Formula & System & Theory & Remark & Result \\
\hline
the reaction SiH2I2* → SiH2I* + I* on Si-terminated tetragonal MoSi2(112) precovered with 8.1 Cl per nm² & 1.24 nm² cell & optB88-vdW//rev-vdW-DF2 & the same calculation in rev-vdW-DF2 missed its lab check on clean surfaces' barriers; the surface itself rearranges; the layer rearranges into a higher form than its reference, and a lower one may exist; the layer rearranges into a lower form than its reference; the layer has a lower arrangement that the search missed; may include a further rebuilding of the surface; the barrier may be too low, as DFT didn't follow the whole path & reverse activation barrier from the separately adsorbed products 1.04 eV \\
the reaction SiH2Cl2* → SiH2Cl* + Cl* on Si-terminated C54-TiSi2(111) precovered with 5.9 I per nm² & 1.36 nm² cell & RPBE//rev-vdW-DF2 & the surface itself rearranges; the layer has a lower arrangement that the search missed; counts from the reactant's rearranged layer; the saddle is mainly another motion than the bond's breaking & reverse activation barrier from the separately adsorbed products 0.77 eV \\
HCOOH* → HCOO* + H* on Ru(10-15) precovered with 8.9 CO/nm² & lateral cell area: 1.35 nm² & optB88-vdW//rev-vdW-DF2 & the same calculation in rev-vdW-DF2 missed its lab check on clean surfaces' barriers; the search may have missed a lower arrangement of the layer & reverse activation barrier from the separately adsorbed products 1.04 eV; energy of the transition state less that on the clean surface, both relative to the gas 0.46 eV \\
the reaction HCHO* → CH2* + O* on Ir(111) precovered with 7.8 CO per nm² & 1.03 nm² cell & RPBE//rev-vdW-DF2 & the layer rearranges into a higher form than its reference, and a lower one may exist & reverse activation barrier from the separately adsorbed products 0.91 eV; energy of the transition state relative to the gas-phase reactant 1.61 eV; energy of the transition state less that on the clean surface, both relative to the gas 0.89 eV \\
Si₃H₈_ad → SiH₃SiH₂_ad + SiH₃_ad on Ni-precovered NiSi₂(111) (Si-term., 15.6 Ni_ad/nm²) & lateral cell area: 1.15 nm² & RPBE//rev-vdW-DF2 & the barrier may be far too high, as the path may not begin at the reactant's lowest pose; the saddle is mainly another motion than the bond's breaking & reverse activation barrier from the separately adsorbed products 1.75 eV; energy of the transition state relative to the gas-phase reactant -1.07 eV \\
reaction SiCl* + H* → HCl* + Si* on Ni-terminated δ-Ni2Si(100) (axes b < a < c) precovered with 15.3 Si per nm² & lateral cell area: 1.05 nm² & optB88-vdW//rev-vdW-DF2 & the same calculation in rev-vdW-DF2 missed its lab check on clean surfaces' barriers; the barrier may be too high, as the path starts above the reactants' lowest state & reverse activation barrier from the separately adsorbed products 0.47 eV \\
NH₃* + Br* → NH₂* + HBr* on Mo(321) predosed to 6.3 Br per nm² & lateral cell area: 1.11 nm² & rev-vdW-DF2 & this method missed its lab check on clean surfaces' barriers & reverse activation barrier from the separately adsorbed products 0.42 eV \\
the reaction SiH3CH3* → SiH2CH3* + H* on Si-terminated NbSi2(10-12) precovered with 7.8 CH3 per nm² & 1.53 nm² cell & r2SCAN+rVV10//rev-vdW-DF2 & the same calculation in rev-vdW-DF2 missed its lab check on clean surfaces' barriers; the surface itself rearranges; the layer rearranges into a higher form than its reference, and a lower one may exist; an adsorbed state may be short-lived; the barrier may be far too high, as the path may not begin at the reactant's lowest pose; may include a further rebuilding of the surface & reverse activation barrier from the separately adsorbed products 0.48 eV \\
dissociation of adsorbed SiH₂I₂ into adsorbed SiH₂I and I on CO-precovered Co/Si-terminated CoSi(100) (3.4 CO/nm²) & lateral cell area: 1.17 nm² & RPBE//rev-vdW-DF2 & - & reverse activation barrier from the separately adsorbed products 0.99 eV; energy of the transition state relative to the gas-phase reactant -0.70 eV; energy of the transition state less that on the clean surface, both relative to the gas 0.40 eV \\